When NbTaNaKS₆ [P1] is calculated with LDA (remark: doubtful: it includes the strain energy of another functional's geometry), the E_mix (ref. KNaNb₂S₆ and KNaTa₂S₆, both Cm) is 0.360 meV per atom.